DFT results

Calculations on rhombohedral Mg2SnGeO6 (space group R3) with rSCAN yield a mh* (harmonic average over directions) of 1.931 m0. Calculations on cubic NaS (space group Pm-3m) with DFT-PBE yield a density of states within about 0.2 eV of the Fermi energy of 0.934 states/eV per atom, an average Fermi velocity of 4.786 10⁵ m/s and an E − E(P-62m) of 374.6 meV per atom.